Simulation summary

Within HSE06@PBE, B4AlSbAs4 (space group #8) (+4.5% shear strain between [010] and [001]) is found to have a theoretical bandgap energy of 1.08 eV.

Within DFT (LDA), NbSnS4 (space group #10) (at 1 GPa) is found to have a V/N of 20.0 Å^3/atom.